DFT results

Compound & Space group & measured & Functional & Result \\
\hline
L21 Cu2TiAl & - & - & r²SCAN & theoretical density 6.27 g/cm³; energy relative to the most stable decomposition products -21 meV/atom; cohesive energy of the solid 4.35 eV per atom; density of states at the Fermi level 0.40 per eV per atom \\
Mg2Ir5AlB2 & P4/mbm & - & r²SCAN & theoretical density 13.66 g/cm³; energy relative to the most stable decomposition products -55 meV/atom; cohesive energy of the solid 6.17 eV per atom; density of states at the Fermi level 0.25 per eV per atom \\
Ga4Bi3As & P-43m & - & r²SCAN+rVV10 & theoretical density 7.00 g/cm³; energy relative to the most stable decomposition products 47 meV/atom; cohesive energy of the solid 2.92 eV per atom; density of states at the Fermi level 0.03 per eV per atom \\
Hf2C & P42/mnm & - & r²SCAN & theoretical density 12.51 g/cm³; energy relative to the most stable decomposition products 71 meV/atom; cohesive energy of the solid 7.48 eV per atom; density of states at the Fermi level 0.51 per eV per atom \\
Te2O5 & P21 & density 5.69 g/cm³ & r²SCAN & theoretical density 5.58 g/cm³; energy relative to the most stable decomposition products -7 meV/atom; cohesive energy of the solid 3.68 eV per atom \\
α-ZnMoO4 & - & density 4.34 g/cm³ & r²SCAN & theoretical density 4.34 g/cm³; energy relative to the most stable decomposition products -24 meV/atom; cohesive energy of the solid 5.06 eV per atom \\
Y3Zr2N4 & P-3m1 & - & r²SCAN & theoretical density 6.13 g/cm³; energy relative to the most stable decomposition products 45 meV/atom; cohesive energy of the solid 6.49 eV per atom; density of states at the Fermi level 0.22 per eV per atom \\
chalcopyrite BeSiAs2 & I-42d & - & r²SCAN & theoretical density 4.09 g/cm³; energy relative to the most stable decomposition products -116 meV/atom; cohesive energy of the solid 3.84 eV per atom \\
Dion–Jacobson RbLaNb2O7 & P4/mmm & - & r²SCAN & theoretical density 5.15 g/cm³; energy relative to the most stable decomposition products 20 meV/atom; cohesive energy of the solid 6.49 eV per atom \\
CaWN3 & C2/m & - & r²SCAN & theoretical density 6.10 g/cm³; energy relative to the most stable decomposition products 103 meV/atom; cohesive energy of the solid 5.68 eV per atom \\
CuPt-ordered Ga2AsP & R3m & - & r²SCAN+rVV10 & theoretical density 4.79 g/cm³; energy relative to the most stable decomposition products 10 meV/atom; cohesive energy of the solid 3.64 eV per atom \\
Zr2Ge & I4/mcm & - & r²SCAN & theoretical density 7.05 g/cm³; energy relative to the most stable decomposition products -25 meV/atom; cohesive energy of the solid 5.89 eV per atom; density of states at the Fermi level 0.46 per eV per atom \\
HfTa2N & P4/nmm & - & r²SCAN & theoretical density 15.23 g/cm³; energy relative to the most stable decomposition products 54 meV/atom; cohesive energy of the solid 7.68 eV per atom; density of states at the Fermi level 0.58 per eV per atom \\
CoZn3 & P63/mmc & - & r²SCAN & theoretical density 8.27 g/cm³; energy relative to the most stable decomposition products 58 meV/atom; cohesive energy of the solid 2.29 eV per atom; density of states at the Fermi level 0.40 per eV per atom \\
BaZnS2 & Pnma & - & r²SCAN & theoretical density 4.45 g/cm³; energy relative to the most stable decomposition products 31 meV/atom; cohesive energy of the solid 4.03 eV per atom \\
ordered Ba3Sb0.5P1.5 & P21/m & - & r²SCAN & theoretical density 4.26 g/cm³; energy relative to the most stable decomposition products 3 meV/atom; cohesive energy of the solid 3.75 eV per atom \\